- interstitial P at the Σ7 (321)[-111] symmetric tilt grain boundary in bcc W, one P atom per 0.38 nm² of boundary, pulled along its normal at 0 K with the lateral lattice held, 60-site bicrystal 5.5 Å across at its narrowest with boundaries 13 Å apart, strain counted from the clean bicrystal's length, tension positive: DFT-PBEsol (remark: not fully relaxed) normal stress (at 15.75% strain) 21.2 GPa, normal stress (at 16.5% strain) 21.5 GPa, normal stress (at 18% strain) 21.9 GPa
- interstitial O at the Σ3 (111)[1-10] symmetric tilt grain boundary in bcc Mo, one O atom per 0.17 nm² of boundary, pulled along its normal at 0 K with the lateral lattice held, 30-site bicrystal 4.5 Å across at its narrowest with boundaries 14 Å apart, strain counted from the clean bicrystal's length, tension positive: DFT-PBEsol (remark: not fully relaxed) normal stress (at 12.75% strain) 16.6 GPa, normal stress (at 13.5% strain) 16.4 GPa, normal stress (at 15% strain) 13.7 GPa